Computed values

Compound  Space group  System  Functional  Remark  Result
Si  -  Te_Si–Ge_Si center, net spin 1 μB at charge +1 and 0 μB at charge 0  hybrid DFT (HSE06)  depends on the cell's size; such barriers missed their lab check, and real ones can be far lower  Marcus barrier for electron capture in charge state +1 0.19 eV
baddeleyite (ZrO₂)  -  Sn_Zr, net spin 1 μB at charge -1 and 0 μB at charge -2  DD-r²SCAN  one charge is never the lowest (negative U); such barriers missed their lab check, and real ones can be far lower  Marcus barrier for electron capture in charge state -1 0.02 eV
GaAs  -  W_Ga, net spin 2 μB at charge +1 and 1 μB at charge 0  hybrid DFT (HSE06)  the spin is unsure; such barriers missed their lab check, and real ones can be far lower  Marcus barrier for electron capture in charge state +1 0.46 eV
monoclinic HfO2  P21/c  Ca on Hf's site next to interstitial H, net spin 0 μB at charge +1 and 1 μB at charge 0, in a metastable form at charge 0  HISS  one charge is never the lowest (negative U); the carrier changes its orbital on the way; one vibration describes it poorly; the host also self-traps holes; from an extrapolated curve; such barriers missed their lab check, and real ones can be far lower  Marcus barrier for valence-band hole capture by the 0 charge state 0.40 eV
alpha-quartz SiO₂  P3₂21  V_O–C_Si center, net spin 0 μB at charge -2 and 1 μB at charge -3, in a metastable form at charge -2  DFT (r2SCAN)  it has rearranged away from the named sites; an unsure charge correction; other motions may carry the capture; one vibration describes it poorly; from an extrapolated curve; such barriers missed their lab check, and real ones can be far lower  Marcus barrier for valence-band hole capture by the -3 charge state 1.08 eV
hexagonal BN  -  Be_B, net spin 1 μB at charge 0 and 0 μB at charge -1  DD-r²SCAN  such barriers missed their lab check, and real ones can be far lower  Marcus barrier for valence-band hole capture by the -1 charge state 0.33 eV
rutile TiO2  P42/mnm  Mg on Ti's site, net spin 0 μB at charge 0 and 1 μB at charge -1, in a metastable form at charge -1  DD-r²SCAN  the same atoms are lower as another defect; one charge is never the lowest (negative U); depends on the cell's size; the host also self-traps holes; from an extrapolated curve; such barriers missed their lab check, and real ones can be far lower  Marcus barrier for valence-band hole capture by the -1 charge state 1.41 eV
alpha-Al₂O₃  -  Tc_Al, net spin 1 μB at charge +3 and 2 μB at charge +2  DFT (r2SCAN)  one charge would lose its carrier to a band; from an extrapolated curve; such barriers missed their lab check, and real ones can be far lower  Marcus barrier for valence-band hole capture by the +2 charge state 0.31 eV
ordered Hf₀.₅Zr₀.₅O₂  Pc  V_Hf, net spin 0 μB at charge -2 and 1 μB at charge -3, in a metastable form at charge -3  hybrid DFT (HSE06)  a lower electronic state was found; one charge is never the lowest (negative U); one vibration describes it poorly; the host also self-traps holes; from an extrapolated curve; such barriers missed their lab check, and real ones can be far lower  Marcus barrier for valence-band hole capture by the -3 charge state 0.15 eV
hexagonal La2O3  P-3m1  C on O's site, net spin 1 μB at charge +1 and 2 μB at charge 0, in a metastable form at charge +1  HISS  one charge is never the lowest (negative U); a lower electronic state was found; such barriers missed their lab check, and real ones can be far lower  Marcus barrier for electron capture in charge state +1 2.33 eV
ZnO  -  Hᵢ–Sn_Zn center, net spin 1 μB at charge +2 and 0 μB at charge +1  DD-r²SCAN  one charge is never the lowest (negative U); the pair isn't bound at some charges; such barriers missed their lab check, and real ones can be far lower  Marcus barrier for electron capture in charge state +2 0.33 eV; classical hole capture barrier at charge +1 from the configuration coordinate diagram 0.08 eV; Marcus barrier for valence-band hole capture by the +1 charge state 0.06 eV
GaN  -  V_Ga–Ge_Ga center, net spin 3 μB at charge +1 and 2 μB at charge 0  DFT (r2SCAN)  the spin is unsure; such barriers missed their lab check, and real ones can be far lower  Marcus barrier for valence-band hole capture by the 0 charge state 0.01 eV